## H diffusion along the coincidence interface of Rh(111) with TiN(001), matched at 16:11 surface cells, rotated by 4.3°, TiN strained by 2.4% and -0.8%
PBEsol results
remark: the same calculation in r2SCAN missed its lab check; an idealized interface
Em of interstitial H along [-101]: 0.36 eV
Em of interstitial H along [1-21]: 0.36 eV

## H GB diffusion in fcc Cu (along the Σ3(111)[1-10] STGB)
r²SCAN results
remark: this method missed its lab check
Em of interstitial H along [1-10]: 0.36 eV
Em of interstitial H along [11-2]: 0.36 eV